First-principles data

crystal  space group  system  functional  result
tetragonal CdNiOS  P4/nmm  -  r²SCAN  optical reflectance for 589 nm light 32.02 %; index of refraction n for 589 nm light 2.011; absorption index k at 589 nm 1.664; index of refraction n for 193 nm light 1.763; absorption index k at 193 nm 1.346
hexagonal Mg₃PN₃  P6₃/mmc  at 1.5 GPa  PBEsol+D3(BJ)  atomic volume 12.5 Å³ per atom